DFT-PBEsol run on MgCd₃Te₄(112̄0) surface (space group R3m), slab thickness = 4.6 Å finished: ionization potential (IP) = 5.51 eV
DFT-r2SCAN run on CdPdO₂(110) surface (space group Pmna), slab thickness = 7.0 Å finished: ionization potential (IP) = 5.38 eV
DFT-PBE run on CsCl-type cesium auride(110) surface, slab thickness = 9.3 Å finished: ionization potential (IP) = 3.89 eV [expt.: CsAu (Pm-3m): ionisation energy 4 eV (photoemission threshold)]
PBEsol+D3(BJ) run on CaLaAlO₄(100) surface (space group I4mm), slab thickness = 9.3 Å finished: ionization potential (IP) = 4.41 eV
rSCAN run on HfSnS₄ (space group C2/m), isolated sheet, 1 ML finished: ionization potential (IP) = 6.94 eV
DFT-PBE run on SnBi₂Te₄, isolated sheet finished: ionization potential (IP) = 5.16 eV
MS2 run on sinoite (disilicon dinitride oxide), (010)-oriented surface, slab thickness = 11.1 Å finished: ionization potential (IP) = 6.69 eV
DFT-PBE run on LuTaO4 (space group P2/c), (001) surface, 10.5 Å film finished: ionization potential (IP) = 6.54 eV